- ReMoW2Se4S4, nanosheet: DFT-r2SCAN (remark: doubtful: it includes the strain energy of another functional's geometry) alloy formation energy referenced to the corresponding W2MoReS8 and W2MoReSe8 sheets -7.335 meV atom⁻¹
- ReMoW2SeS7, nanosheet: DFT-r2SCAN (remark: doubtful: it includes the strain energy of another functional's geometry) alloy formation energy referenced to the corresponding W2MoReS8 and W2MoReSe8 sheets -12.96 meV atom⁻¹